Simulation summary

1. silicon (111) surface with one Si–H bond per top-layer atom, reaction Si-H* + ZrCl4 → Si-ZrCl3* + HCl (ligand exchange on a hydrogen-ended surface), 1.15 nm² cell: r2SCAN+rVV10 saddle-point distance R(H···Cl) of the bond formed in the reaction 1.38 angstrom, saddle-point distance R(Zr···Si) of the bond formed in the reaction 2.91 angstrom, saddle-point distance R(Si···H) of the bond broken in the reaction 2.22 angstrom, saddle-point distance R(Zr···Cl) of the bond broken in the reaction 2.72 angstrom
2. amorphous SiO2 with 4.1 OH per nm², reaction O-H* + HfCl4 → O-HfCl3* + HCl, 1.45 nm² cell: r2SCAN+rVV10 (remark: one patch of a glass that a learned potential made; the slab has a lower form) H–Cl separation at the saddle point for the bond that forms 1.43 angstrom, Hf–O separation at the saddle point for the bond that forms 2.10 angstrom, O–H separation at the saddle point for the bond that breaks 1.39 angstrom, Hf–Cl separation at the saddle point for the bond that breaks 2.78 angstrom, lower bound on the saddle-point imaginary frequency 360 cm^-1, zero-point energy of the transition state less that of the separated reactants -0.09 eV